First-principles data

Formula; Space group; System; Functional; Remark; Result
(2×2)-O_fcc/Ir(111) at θ_O = 0.25; -; "C atom (in C6H14NSi; bonded to H, N and 2 C; one of 2 alike) of reacted SiH3(NiPr2) (split into C6H14NSi (on Ir and O), 2 × H (on Ir) and OH (with O from the slab, with no bond to the surface)), adsorbed at an areal density of 0.98/nm²"; RPBE ΔSCF on r2SCAN+rVV10 geometries; "its lab check passed, but had no case like this; other products may be lower"; core-level C 1s binding energy (from the Fermi level, calibrated to one measured line) 284.71 eV
the gas-phase dissociation HfCl(NH2)3 → HfCl(NH2)2 + NH2; -; -; PBE0-D3(BJ)//ωB97X-D3(BJ); not checked against measurements; bond dissociation energy at 0 K 4.48 eV
the reaction Mo(NH2)Cl4* → Mo(HCl)(NH)Cl3* on Mo/N-terminated β-Mo2N(001); -; -; r2SCAN+rVV10//rev-vdW-DF2; "this method puts whole depositions too far uphill; may include the slab's own magnetism"; reaction energy (each species adsorbed separately) 1.68 eV
low-density a-InGaZnO4 (ρ = 5.24 g/cm³); -; "O atom (bonded to 1 In and 2 Ga; 3.28 Å from the defect) at an O vacancy holding one H (charge +1; as H on metal; the missing O was bonded to 1 In, 1 Ga and 1 Zn; nearest metals In at 2.1 Å, Zn at 2.4 Å, Ga at 3.3 Å, In at 3.5 Å and Zn at 3.7 Å)"; r2SCAN; "not checked against measurements; a learned potential made the glass; includes a lasting rearrangement of the glass; without the cell's charged background, about 0.2 eV higher per unit of positive charge; with the core hole its sign may differ"; "initial-state O 1s binding-energy shift (relative to its element's mean in the defect-free film) 1.10 eV; initial-state O 1s binding-energy shift (relative to the same atom without the defect) 0.26 eV"
dried non-crystalline SiO2 with strained, surface-exposed Si and free OH at an areal density of 1.4 nm⁻²; -; O atom (bonded to S, and to Si of the surface) of intact adsorbed MeSO3H, adsorbed at an areal density of 0.69/nm²; r2SCAN+rVV10; "one small patch, and a learned potential made the glass; the surface is metastable, as it has a lower form; at best metastable, as a reacted form is lower"; "bond length O-S 1.50 Å; bond length O-Si (to the surface) 1.81 Å; height above the adsorbate-free surface's top heavy atom 0.2 Å"
[1-100]-tilt (1 1 -2 11) symmetric grain boundary in hexagonal close-packed ruthenium; -; -; PBEsol; the same calculation in r2SCAN missed its lab check; grain boundary energy 2.265 J/m²
free-standing (010) nanosheet of β-Ga2O3 (C2/m) containing 10 layers of cations; -; indexing cell 12.2 Å × 3.0 Å × 5.8 Å, O-to-NH substitution density of 3 per 69 Å² per side; r2SCAN+rVV10; "not checked against measurements; sensitive to the arrangement of H"; magnitude of the difference between its faces' vacuum levels 0.00 eV
HCOO on Mo(111); -; surface cell area 1.2 nm²; rev-vdW-DF2; -; "work function (5.8 per nm²) 3.04 eV; mean Bader charge per adsorbate (5.8 per nm²) -0.73 e; work function (7.5 per nm²) 3.79 eV; mean Bader charge per adsorbate (7.5 per nm²) -0.69 e; work function (8.3 per nm²) 3.98 eV; mean Bader charge per adsorbate (8.3 per nm²) -0.75 e"
the gas-phase ion-pair formation e⁻ + GeH3(iPr) → GeH3⁻ + iPr⁺ + e⁻; -; -; r2SCAN-D4//ωB97X-D3(BJ); not checked against measurements; thermochemical threshold energy at 0 K 8.57 eV
stack of pseudomorphic Si0.75Ge0.25 on Si(001); -; int. 2; TASK; the same calculation in HSE06 missed its lab check; valence band offset (VBM of Si0.75Ge0.25 less that of Si) 0.24 eV
bare Al(111) slab; -; recoil ejection of Al from the surface, single trajectory, 4.55 eV recoil of the topmost Al atom along the outward surface normal, 9 Al–Al bonds to the substrate, cell area 0.83 nm², T = 0 K; r2SCAN molecular dynamics; -; "kinetic energy of the Al along the normal (at 81.32 fs) 1.08 eV; kinetic energy of the Al along the normal (at 102.86 fs) 0.64 eV"
diamond cubic silicon; -; nearest-neighbor V(Si)–Al(Si) pair, charge 0, spin 1/2, about C2h symmetry, nucleus: Si with 3 Si at 2.35 to 2.40 Å and 1 Al at 2.78 Å, 3.69 Å from the atom with the most spin, mean of 4 alike; DD-PBE0 on HSE06 geometries; "sensitive to the k-mesh; rough, as it's sensitive to the k-mesh; the isotropic part lacks core polarization"; "isotropic ²⁹Si hyperfine coupling a -38.6 MHz; axial ²⁹Si hyperfine coupling b (A∥ = a + 2b) -5.72 MHz"
gaseous ZrCl2(OMe); -; name: dichloro(methoxo)zirconium; ωB97M-V//ωB97X-D3(BJ); not checked against measurements; "vertical ionization energy 7.38 eV; adiabatic ionization energy 7.17 eV; vertical electron affinity 0.85 eV; adiabatic electron affinity 0.95 eV; anion vertical detachment energy 0.99 eV"
the aqueous equilibrium [TaF2(OH)3(H2O)] + HF ⇌ [TaF3(OH)2(H2O)] + H2O; -; -; ωB97M-V/SMD//B3LYP-D4 with 12 explicit outer waters; not checked against measurements, and ωB97M-V/SMD's mean absolute error on binding constants is 1.8 log units; "log10 of the equilibrium constant at 25 °C 3.7; standard Gibbs energy of reaction at 25 °C -20.9 kJ/mol"
polar orthorhombic HfO2 whose cation sites are 6.25% Al and 3.12% Si, with 1.56% of the O sites vacant to compensate; -; zero external stress, single Hf29Al2SiO63 SQS cell, concerted ferroelectric switching by O migration across the cation layers via Pbcm; PBEsol; "the same calculation in r2SCAN+rVV10 missed its lab check; real films switch at far lower fields"; "intrinsic coercive field from the path's steepest slope (forward) 21.4 MV/cm; intrinsic coercive field from the path's steepest slope (backward) 16.2 MV/cm"
aqueous conversion of [Ni(NO2)(H2O)4]⁺ (distorted octahedral, triplet, ligand bound by 2 O) to [Ni(NO2)(H2O)5]⁺ (octahedral, triplet, ligand bound by 1 N); -; "balanced by liquid water; ligand, in any protonation state: nitrite"; r2SCAN-D4/SMD//B3LYP-D4 with no outer waters; not checked against measurements; standard Gibbs energy change at 25 °C -8.0 kJ/mol
TiN(111), with a full layer of O in the places of the next N, and H on one O in three versus methylated amorphous SiO2 (a model of SiOCH), with 2.8 Si-CH3 and 1.4 OH per nm²; -; "initial uptake of bis(ethylcyclopentadienyl)ruthenium after the inhibitor acetic acid (100 Pa; a full layer wherever it stays), 10 Pa precursor partial pressure"; transition-state theory on optB88-vdW//r2SCAN+rVV10 (no better than guessing on published processes); "r2SCAN+rVV10 missed its lab check on sticking probabilities; first steps on ideal surfaces, not a film's selectivity; one patch of a glass that a learned potential made; the limits are for a further step that takes 1 s or no time; the slab may have a lower form; this approach missed its lab check on selectivity; uptake on oxidised TiN is rough"; "lower limit of log10 of the uptake rate on oxidised TiN over that on SiOCH (150 °C) 12.4; upper limit of log10 of the uptake rate on oxidised TiN over that on SiOCH (150 °C) 24.7"
nickel monoaluminide; #221; one P atom captured by the Ni monovacancy, P with 8 Al and 6 Ni neighbors; r2SCAN+rVV10 on rescaled r2SCAN geometries; not checked against measurements; "binding energy of interstitial P to the vacancy (positive if they attract, without zero-point energy) 3.27 eV; binding energy of interstitial P to the vacancy (positive if they attract, with zero-point energy from r2SCAN) 3.30 eV"
an O vacancy near the interface of amorphous ZrO2 on amorphous Al2O3; -; 0.9 Å into the amorphous Al2O3 from interface 1, at a site bonded to 2 Al + 1 Zr; HSE06; "one site in one model; a metastable level; includes a wider rearrangement of the stack; not converged with the cell's size; this method missed its lab check"; "transition level above valence band of amorphous ZrO2 (+1/0) 3.66 eV; transition level below conduction band of amorphous ZrO2 (+1/0) 1.40 eV; transition level above valence band of amorphous Al2O3 (+1/0) 3.68 eV; transition level below conduction band of amorphous Al2O3 (+1/0) 1.76 eV"
(Al, Ga)-codoped ZrO2 in the antipolar Pbca structure (3.12% and 3.12% cation substitution, respectively, with compensating vacancies at 1.56% of O sites); -; zero external stress, random alloy modelled by one Zr30AlGaO63 SQS; LDA; not checked against measurements; energy relative to the polar Pca21 phase 1.8 meV per formula unit
the gas-phase dissociative electron attachment e⁻ + CF3NF2 → CF3⁻ + NF2; -; parent molecule: pentafluoromethylamine; ωB97M-V//ωB97X-D3(BJ); not checked against measurements; thermochemical threshold energy at 0 K 0.90 eV
slab model of the antipolar orthorhombic Pbca Hf0.5Zr0.5O2 (001) surface (free-standing, 6 cation layers); -; indices defined for lattice constants 10.0, 5.2, 5.1 Å, hafnium and zirconium occupying alternate planes, double-sided adsorption with 2 H2O per side in a 53 Å² cell; LDA on r2SCAN+rVV10 geometries; not checked against measurements; "energy relative to the bulk monoclinic (P21/c) phase and free H2O at 0 K 157.6 meV per cation; energy of the crystal that it was cut from relative to the bulk monoclinic (P21/c) phase 27.2 meV per cation"
gaseous CF3I; -; name: trifluoroiodomethane; CCSD(T)//ωB97X-D3(BJ); "not checked against measurements; spin-contaminated"; anion vertical detachment energy 2.64 eV
gaseous [Ag(OH)]2; -; -; PBE0-D3(BJ); -; "dipole moment 0.00 D; HOMO energy -6.38 eV; theoretical HOMO-LUMO gap 4.17 eV; zero-point energy 68.4 kJ/mol; standard entropy at 298 K 351 J/(mol K); harmonic wavenumber of the strongest infrared band 352 cm-1"